PBEsol on HSE06 geometries run on theta-Al₂O₃, V_{Al} center, charge 0, spin 3/2, on the Al site with 4 O at a mean 1.77 Å, about C2 symmetry, nucleus: Al with 6 O at 1.86 to 2.03 Å, 4.35 Å from the atom with the most spin, mean of 2 alike (remark: the ground state is unsure) finished: ²⁷Al CQ = -4.78 MHz, spin density integrated over the atom's Voronoi cell = -0.002 electrons
HSE06 run on AlN, N_{Al} center, charge +3, spin 1/2, about Cs symmetry, nucleus: Al with 4 N at 1.88 to 1.91 Å, 3.37 Å from the atom with the most spin finished: ²⁷Al CQ = 2.26 MHz, asymmetry of the EFG tensor = 0.23, spin density integrated over the atom's Voronoi cell = -0.001 electrons